DFT results

r²SCAN on HSE06 geometries run on wurtzite GaN (space group P63mc), Hg on Ga's site, charge 0, spin 1/2, about Cs symmetry, nucleus: Ga with 4 N at 1.94 to 1.95 Å, 3.51 Å from the atom with the most spin (remark: the isotropic part lacks core polarization; in a test radical the isotropic part was over 25% off the all-electron value) finished: isotropic hf interaction constant a of ⁶⁹Ga = -15.1 MHz, Ga-69 dipolar hyperfine constant A_dip (A∥ = A_iso + 2A_dip) = 0.44 MHz
DD-PBE0 on HSE06 geometries run on GaAs, boron-vacancy pair (B_Ga–V_Ga), charge -2, spin 1/2, about Cs symmetry, nucleus: Ga with 4 As at 2.45 to 2.49 Å, 6.1 Å from the atom with the most spin, mean of 2 alike (remark: the isotropic part lacks core polarization) finished: isotropic hf interaction constant a of ⁶⁹Ga = 42.7 MHz, Ga-69 dipolar hyperfine constant A_dip (A∥ = A_iso + 2A_dip) = 5.79 MHz
DD-PBE0 on HSE06 geometries run on beta-Ga₂O₃, beryllium-tin pair (Be_Ga–Sn_Ga), charge +1, spin 1/2, on the Ga site with 4 O at a mean 1.84 Å and the Ga site with 6 O at a mean 2.00 Å, about Cs symmetry, nucleus: Ga with 6 O at 1.92 to 2.10 Å, 2.1 Å from the atom with the most spin, mean of 2 alike (remark: the isotropic part lacks core polarization) finished: isotropic hf interaction constant a of ⁶⁹Ga = -47.6 MHz, Ga-69 dipolar hyperfine constant A_dip (A∥ = A_iso + 2A_dip) = -0.85 MHz
PBEsol on HSE06 geometries run on GaP, oxygen-vacancy pair (O_P–V_Ga), charge 0, spin 1, about C3v symmetry, nucleus: Ga with 4 P at 2.36 to 2.37 Å, 4.6 Å from the atom with the most spin, mean of 6 alike (remark: the isotropic part lacks core polarization) finished: isotropic hf interaction constant a of ⁶⁹Ga = -4.18 MHz, Ga-69 dipolar hyperfine constant A_dip (A∥ = A_iso + 2A_dip) = -0.13 MHz